Computed values

Si(100)-2×1 fully covered by H–Si–Si–NH<sub>2</sub> dimers with the same orientation along the row, reaction N-H* + MoO2Cl2 → N-MoOCl2(OH)* at a full inhibitor layer of butanethiol (bound by BuSH + NH2* → C4H9S* + NH3; 3.4 per nm²), less one molecule per cell,, 1.18 nm² slab cell, gas phase at 10 Pa by transition-state theory on HSE06-D3(BJ)//r2SCAN+rVV10 (remark: not checked against measurements; the product can fall back, so it assumes a further step that takes 1 s; with estimated vibrations) -> log10 of the net rate per site in s⁻¹, ignoring competing reactions (250 °C) -10.0, log10 of the net rate per site in s⁻¹, ignoring competing reactions (400 °C) -10.5, log10 of the net rate per site in s⁻¹, ignoring competing reactions (550 °C) -11.2
a-HfO<sub>2</sub> (6.7 OH/nm²), reaction O-[C3H9Si]* + InCp → O-In* + [C3H9Si]C5H5 (InCp = (cyclopentadienyl)indium) at a full inhibitor layer of (dimethylamino)trimethylsilane (bound by SiMe3(NMe2) + H* → SiC3H9* + C2H7N; 2.5 per nm²), 1.19 nm² slab cell, gas phase at 10 Pa by transition-state theory on optB88-vdW//r2SCAN+rVV10 (remark: not checked against measurements; a higher saddle may lie on the way; from a constrained structure, not a true saddle; one patch of a glass that a learned potential made; with estimated vibrations) -> log10 of the net rate per site in s⁻¹, ignoring competing reactions (150 °C) -23.3, log10 of the net rate per site in s⁻¹, ignoring competing reactions (250 °C) -18.8, log10 of the net rate per site in s⁻¹, ignoring competing reactions (350 °C) -15.7
bare tetragonal W<sub>2</sub>N(001), β-Mo<sub>2</sub>N-type, reaction Ru(EtCp)2 → C14H17Ru* + H* (by C-H scission, with the H going to the surface's N; Ru(EtCp)2 = bis(ethylcyclopentadienyl)ruthenium), 1.46 nm² slab cell, gas phase at 10 Pa by transition-state theory on r2SCAN+rVV10 (remark: this method missed its lab check on sticking probabilities; crowded by its periodic images; the adsorbed molecule has a nearly broken bond; the product can fall back, so it assumes a further step that takes 1 s; the slab has a lower form; with estimated vibrations) -> log10 of the net rate per site in s⁻¹, ignoring competing reactions (150 °C) -12.3, log10 of the net rate per site in s⁻¹, ignoring competing reactions (250 °C) -9.8, log10 of the net rate per site in s⁻¹, ignoring competing reactions (350 °C) -8.2, log10 of the net rate per site in s⁻¹, ignoring competing reactions (450 °C) -7.0
bare TiN(100) surface, reaction [C2H5S]* + Ru(tmm)(CO)3 → [C2H5S]Ru(tmm)(CO)2* + CO (Ru(tmm)(CO)3 = tricarbonyl(trimethylenemethane)ruthenium) at a full inhibitor layer of diethyl sulfide (bound by Et2S → C2H5S* + C2H5*; 2.2 per nm²), 1.78 nm² slab cell, gas phase at 10 Pa by transition-state theory on rev-vdW-DF2//r2SCAN+rVV10 (remark: not checked against measurements; a higher saddle may lie on the way; an unconfirmed saddle; its electronic state is in doubt; other bonds change too; the separated products may be too high; with estimated vibrations) -> log10 of the net rate per site in s⁻¹, ignoring competing reactions (150 °C) -14.5, log10 of the net rate per site in s⁻¹, ignoring competing reactions (250 °C) -12.2, log10 of the net rate per site in s⁻¹, ignoring competing reactions (350 °C) -10.6
clean (111) facet of Cu, reaction HfCp(NMe2)3 → Hf(C5H5)(NMe2)2* + NMe2* (HfCp(NMe2)3 = (cyclopentadienyl)tris(dimethylamido)hafnium) at a full inhibitor layer of octylphosphonic acid (bound by OctPO3H2 → PC8H18O3* + ½ H2; 5.4 per nm²), 1.48 nm² slab cell, gas phase at 10 Pa by transition-state theory on r2SCAN+rVV10 (remark: not checked against measurements; a structure isn't fully relaxed; a surface atom is drawn up, over an unknown barrier; from a constrained structure, not a true saddle; its electronic state is in doubt; the final products' energy is unknown; with estimated vibrations) -> log10 of the net rate per site in s⁻¹, ignoring competing reactions (150 °C) -51.9, log10 of the net rate per site in s⁻¹, ignoring competing reactions (250 °C) -43.0, log10 of the net rate per site in s⁻¹, ignoring competing reactions (350 °C) -37.0
disordered RuO2 layer on Ru(0001), with 3.8 OH per nm² (a model of ruthenium's native oxide), reaction [C4H9S]* + Ru(EtCp)2 → EtCp* + [C4H9S]Ru(EtCp) (Ru(EtCp)2 = bis(ethylcyclopentadienyl)ruthenium) at a full inhibitor layer of butanethiol (bound by BuSH + OH* → C4H9S* + H2O; 3.8 per nm²), 1.57 nm² cell, gas at 10 Pa by transition-state theory on rev-vdW-DF2//r2SCAN+rVV10 (remark: not checked against measurements; its electronic state is in doubt; no saddle was found; one patch of a glass that a learned potential made; the products lie above the transition state; with estimated vibrations) -> log10 of the net rate per site in s⁻¹, ignoring competing reactions (150 °C) -34.8, log10 of the net rate per site in s⁻¹, ignoring competing reactions (250 °C) -27.3, log10 of the net rate per site in s⁻¹, ignoring competing reactions (350 °C) -22.2
pristine NiSi(010) in the Pnma setting, where b is the smallest lattice parameter, reaction HfCp(NMe2)3 → C11H22HfN3* + H* (by C-H scission; HfCp(NMe2)3 = (cyclopentadienyl)tris(dimethylamido)hafnium), 1.13 nm² slab cell, gas phase at 10 Pa by transition-state theory on rev-vdW-DF2//r2SCAN+rVV10 (remark: this method missed its lab check on sticking probabilities; assumes that the H is carried off; crowded by its periodic images; the slab has a lower form) -> log10 of the net rate per site in s⁻¹, ignoring competing reactions (150 °C) -2.4, log10 of the net rate per site in s⁻¹, ignoring competing reactions (250 °C) -1.2, log10 of the net rate per site in s⁻¹, ignoring competing reactions (350 °C) -2.2, log10 of the net rate per site in s⁻¹, ignoring competing reactions (450 °C) -2.8
bare W(110), reaction Si(OH)(OtBu)3 → Si(OtBu)3* + OH* (Si(OH)(OtBu)3 = tris(tert-butoxy)(hydroxy)silane) at a full inhibitor layer of (dimethylamino)trimethylsilane (bound by SiMe3(NMe2) → SiC5H14N* + ½ H2; 2.0 per nm²), less one molecule per cell,, 1.48 nm² cell, gas at 10 Pa by transition-state theory on r2SCAN+rVV10 (remark: not checked against measurements; the product can fall back, so it assumes a further step that takes 1 s; with estimated vibrations) -> log10 of the net rate per site in s⁻¹, ignoring competing reactions (150 °C) -2.3, log10 of the net rate per site in s⁻¹, ignoring competing reactions (250 °C) -3.8, log10 of the net rate per site in s⁻¹, ignoring competing reactions (350 °C) -5.8
amorphous MoO3 with 4.1 OH per nm² (a model of molybdenum's native oxide), reaction O-H* + Ru(EtCp)2 → O-Ru(EtCp)* + EtCpH (Ru(EtCp)2 = bis(ethylcyclopentadienyl)ruthenium) at a full inhibitor layer of pyridine (bound by pyridine → C5H4N* + H*; 2.0 per nm²), 1.46 nm² cell, gas at 10 Pa by transition-state theory on optB88-vdW//r2SCAN+rVV10 (remark: not checked against measurements; a higher saddle may lie on the way; a structure isn't fully relaxed; its electronic state is in doubt; no saddle was found; one patch of a glass that a learned potential made; the products lie above the transition state; with estimated vibrations) -> log10 of the net rate per site in s⁻¹, ignoring competing reactions (150 °C) -7.8, log10 of the net rate per site in s⁻¹, ignoring competing reactions (250 °C) -4.9, log10 of the net rate per site in s⁻¹, ignoring competing reactions (350 °C) -3.4
a-WO<sub>3</sub> with 4.1 OH/nm² (W native oxide model), reaction C5H13O2Si* + H2O → C5H14O3Si + H* at a full inhibitor layer of trimethoxy(propyl)silane (bound by Si(nPr)(OMe)3 + H* → SiC5H13O2* + CH4O; 2.0 per nm²), 1.46 nm² slab cell, gas phase at 10 Pa by transition-state theory on r2SCAN+rVV10 (remark: this method missed its lab check on layers' densities and losses; one patch of a glass that a learned potential made) -> log10 of the net rate per site in s⁻¹, ignoring competing reactions (150 °C) -6.9, log10 of the net rate per site in s⁻¹, ignoring competing reactions (250 °C) -5.6, log10 of the net rate per site in s⁻¹, ignoring competing reactions (350 °C) -4.6, log10 of the net rate per site in s⁻¹, ignoring competing reactions (450 °C) -3.9
amorphous Al2O3 with 7.2 OH per nm², reaction [C6H5O3P]H* + MoCl5 → [C6H5O3P]MoCl4* + HCl at a full inhibitor layer of phenylphosphonic acid (bound by PhPO3H2 + OH* → PC6H6O3* + H2O; 3.6 per nm²), 1.11 nm² cell, gas at 10 Pa by transition-state theory on optB88-vdW//r2SCAN+rVV10 (remark: not checked against measurements; a chelated product may be lower; one patch of a glass that a learned potential made; the slab has a lower form; with estimated vibrations) -> log10 of the net rate per site in s⁻¹, ignoring competing reactions (250 °C) -13.1, log10 of the net rate per site in s⁻¹, ignoring competing reactions (400 °C) -10.7, log10 of the net rate per site in s⁻¹, ignoring competing reactions (550 °C) -9.2
β-Si<sub>3</sub>N<sub>4</sub>(0001) with a mixed termination of Si-H at 6.0 nm⁻² and NH at 6.0 nm⁻², reaction N-H* + RuCp2 → N-Ru(C5H5)* + CpH (RuCp2 = bis(cyclopentadienyl)ruthenium), 1.50 nm² slab cell, gas phase at 10 Pa by transition-state theory on r2SCAN+rVV10 (remark: this method missed its lab check on sticking probabilities; other bonds change too; with estimated vibrations) -> log10 of the net rate per site in s⁻¹, ignoring competing reactions (150 °C) -29.3, log10 of the net rate per site in s⁻¹, ignoring competing reactions (250 °C) -23.7, log10 of the net rate per site in s⁻¹, ignoring competing reactions (350 °C) -19.9, log10 of the net rate per site in s⁻¹, ignoring competing reactions (450 °C) -17.1
clean (110) facet of Mo, reaction MoF6 → MoF4* + F* + F* at a full inhibitor layer of butanethiol (bound by BuSH → C4H9S* + ½ H2; 5.9 per nm²), less one molecule per cell,, 1.54 nm² slab cell, gas phase at 10 Pa by transition-state theory on r2SCAN+rVV10 (remark: not checked against measurements; from a constrained structure, not a true saddle; the inhibitors move aside, over an unknown barrier; with estimated vibrations) -> log10 of the net rate per site in s⁻¹, ignoring competing reactions (250 °C) 4.2, log10 of the net rate per site in s⁻¹, ignoring competing reactions (400 °C) 4.1, log10 of the net rate per site in s⁻¹, ignoring competing reactions (550 °C) 4.1
clean (0001) facet of Ru, reaction Ru(EtCp)2 → C14H17Ru* + H* (by C-H scission; Ru(EtCp)2 = bis(ethylcyclopentadienyl)ruthenium) at a full inhibitor layer of FC6H4NH2 (bound by FC6H4NH2 → C6H5NF* + ½ H2; 2.5 per nm²), 1.57 nm² slab cell, gas phase at 10 Pa by transition-state theory on optB88-vdW//r2SCAN+rVV10 (remark: not checked against measurements; assumes that the H is carried off; with estimated vibrations) -> log10 of the net rate per site in s⁻¹, ignoring competing reactions (150 °C) -3.6, log10 of the net rate per site in s⁻¹, ignoring competing reactions (250 °C) -3.2, log10 of the net rate per site in s⁻¹, ignoring competing reactions (350 °C) -2.9
amorphous SiO2 with 4.1 OH per nm², reaction O-[C3H9Si]* + AlHMe2 → O-AlHMe* + [C3H9Si]Me (AlHMe2 = hydridodimethylaluminium) at a full inhibitor layer of (dimethylamino)trimethylsilane (bound by SiMe3(NMe2) + H* → SiC3H9* + C2H7N; 2.8 per nm²), 1.45 nm² cell, gas at 10 Pa by transition-state theory on rev-vdW-DF2//r2SCAN+rVV10 (remark: not checked against measurements; one patch of a glass that a learned potential made; the slab has a lower form; with estimated vibrations) -> log10 of the net rate per site in s⁻¹, ignoring competing reactions (150 °C) -11.3, log10 of the net rate per site in s⁻¹, ignoring competing reactions (250 °C) -9.6, log10 of the net rate per site in s⁻¹, ignoring competing reactions (350 °C) -8.4
wurtzite CoO(0001) with 5.7 bridging OH per nm² (a model of cobalt's native oxide), carrying the product of Ru(EtCp)2 → C14H17Ru* + H* (by C-H scission, and then H2O leaves to the gas, taking the surface's OH with it), reaction Ru(EtCp)(C7H8)* + H2 → RuH(C7H8)* + EtCpH, 1.40 nm² cell, gas at 10 Pa by transition-state theory on rev-vdW-DF2//r2SCAN+rVV10 (remark: not checked against measurements; a higher saddle may lie on the way; a lower path may exist; a spin crossing wasn't calculated; other bonds change too; the precursor's own reaction is doubtful; this method nearly closes the oxide's gap) -> log10 of the net rate per site in s⁻¹, ignoring competing reactions (150 °C) -13.0, log10 of the net rate per site in s⁻¹, ignoring competing reactions (250 °C) -9.6, log10 of the net rate per site in s⁻¹, ignoring competing reactions (350 °C) -7.6, log10 of the net rate per site in s⁻¹, ignoring competing reactions (450 °C) -6.2
AlN(0001) with 75% of the surface Al atoms bearing NH<sub>2</sub> and 25% bearing NH<sub>3</sub>, reaction Mo(PhEt)2 → Mo(PhEt)* + PhEt (Mo(PhEt)2 = bis(ethylbenzene)molybdenum), 1.00 nm² slab cell, gas phase at 10 Pa by transition-state theory on r2SCAN+rVV10 (remark: this method missed its lab check on sticking probabilities; a higher saddle may lie on the way; a lower path may exist; a structure isn't fully relaxed; an unconfirmed saddle; from a constrained structure, not a true saddle; the polar slab has an unscreened field) -> log10 of the net rate per site in s⁻¹, ignoring competing reactions (150 °C) -13.7, log10 of the net rate per site in s⁻¹, ignoring competing reactions (250 °C) -11.0, log10 of the net rate per site in s⁻¹, ignoring competing reactions (350 °C) -9.2, log10 of the net rate per site in s⁻¹, ignoring competing reactions (450 °C) -7.9
Si<sub>0.5</sub>Ge<sub>0.5</sub>(100) surface in which each Si–Ge dimer has OH on Si and H on Ge, with the OH alternating between the two sides of the row, reaction Ge-H* + Ru(tmm)(CO)3 → Ge-Ru(CO)3(tmm·H)* (Ru(tmm)(CO)3 = tricarbonyl(trimethylenemethane)ruthenium) at a full inhibitor layer of (dimethylamino)trimethylsilane (bound by SiMe3(NMe2) + H* → SiC3H9* + C2H7N; 3.3 per nm²), less one molecule per cell,, 1.22 nm² slab cell, gas phase at 10 Pa by transition-state theory on rev-vdW-DF2//r2SCAN+rVV10 (remark: not checked against measurements; from a constrained structure, not a true saddle; one random arrangement of the alloy; the product can fall back, so it assumes a further step that takes 1 s; with estimated vibrations) -> log10 of the net rate per site in s⁻¹, ignoring competing reactions (150 °C) -28.1, log10 of the net rate per site in s⁻¹, ignoring competing reactions (250 °C) -25.5, log10 of the net rate per site in s⁻¹, ignoring competing reactions (350 °C) -23.7
hydroxylated (0001) face of hexagonal wurtzite ZnO with OH in bridging positions at 5.6 groups per nm², reaction Ru(tmm)(CO)3 → RuC7H6O3* (in which the surface's O-H bond parts; Ru(tmm)(CO)3 = tricarbonyl(trimethylenemethane)ruthenium) at a full inhibitor layer of (dimethylamino)trimethylsilane (bound by SiMe3(NMe2) + H* → SiC3H9* + C2H7N; 2.8 per nm²), 1.44 nm² slab cell, gas phase at 10 Pa by transition-state theory on r2SCAN+rVV10 (remark: not checked against measurements; the polar slab has an unscreened field; the product can fall back, so it assumes a further step that takes 1 s; with estimated vibrations) -> log10 of the net rate per site in s⁻¹, ignoring competing reactions (150 °C) -27.8, log10 of the net rate per site in s⁻¹, ignoring competing reactions (250 °C) -25.4, log10 of the net rate per site in s⁻¹, ignoring competing reactions (350 °C) -23.8